chalcopyrite zinc silicon arsenide, temperature: 300, mass of: Si, mass: 65.4 by Boltzmann equation in the hybrid HSE06, with Si's mass set to 65.4 -> orientationally averaged κph at room temperature from the BTE with HSE06 force constants and an artificial mass for one element 20.80 W/mK, κL along the highest-κL direction with one element's mass modified (BTE, HSE06, 300 K) 21.66 W/mK, lattice thermal conductivity along the least conductive direction at room temperature (BTE, HSE06, atomic mass of one element changed) 20.36 W/mK, lattice thermal conductivity anisotropy ratio κ_max/κ_min at room temperature (BTE, HSE06, one element's mass changed) 1.06, average κL without isotope scattering at room temperature (HSE06 BTE, one element's mass modified) 21.27 W/mK, phonon ⟨Γ/ω⟩ at room temperature (HSE06, BTE, modified mass for one element) 0.57 %
S3Sb8 (#166) by rev-vdW-DF2 -> enthalpy of formation -0.10 eV per atom